{"formula": "KTe3O6F", "sg": "R-3", "xc": "DFT-HSE06", "calculated maximum gap around the Fermi energy [eV]": 4.535, "calculated E_LUMO − E_HOMO [eV]": 4.535}
{"formula": "BeHgGeSe4", "sg": "I-4", "case": "neutral Ge_Be, supercell of 35 atoms", "xc": "DFT-PBEsol", "calculated maximum gap around the Fermi energy [eV]": 0.431, "calculated E_LUMO − E_HOMO [eV]": 0.274}
{"formula": "LiYMo3O8", "sg": "P3m1", "xc": "HSEsol", "calculated maximum gap around the Fermi energy [eV]": 2.498, "calculated E_LUMO − E_HOMO [eV]": 2.498}
{"formula": "CaF2 (calcium fluoride)", "sg": "P-62m", "measured": "CaF2 (Fm-3m): band gap 12.2 eV", "xc": "r2SCANh", "calculated maximum gap around the Fermi energy [eV]": 8.920, "calculated E_LUMO − E_HOMO [eV]": 8.920}
{"formula": "KSrNb2O6F", "sg": "Immm", "case": "Ta substituting for Nb, 1 in 8", "xc": "DFT-HSE06", "calculated maximum gap around the Fermi energy [eV]": 3.423, "calculated E_LUMO − E_HOMO [eV]": 3.423}
{"formula": "CuAu-type copper indium sulfide", "case": "Te_In, sublattice concentration 1/8", "measured": "undoped CuInS2 (chalcopyrite, I-42d): band gap 1.5 eV", "xc": "DFT-HSE06", "calculated maximum gap around the Fermi energy [eV]": 0.697, "calculated E_LUMO − E_HOMO [eV]": 0.697, "total spin magnetic moment of the cell [Bohr magnetons]": 1, "highest spin moment of any atom [Bohr magnetons]": 0.340}
{"formula": "Zn2SnSe4", "sg": "I-4", "case": "In_Sn, sublattice concentration 1/5", "xc": "r2SCAN+rVV10", "calculated maximum gap around the Fermi energy [eV]": 1.268, "calculated E_LUMO − E_HOMO [eV]": 0.000}
{"formula": "beta-vanadium pentoxide", "case": "Gd_V (9-fold site), sublattice concentration 1/8", "measured": "undoped V2O5 (Pmmn): band gap 2.2 eV (indirect)", "xc": "DD-RSH-CAM", "calculated maximum gap around the Fermi energy [eV]": 3.359, "calculated E_LUMO − E_HOMO [eV]": 3.359, "total spin magnetic moment of the cell [Bohr magnetons]": 7, "highest spin moment of any atom [Bohr magnetons]": 6.983}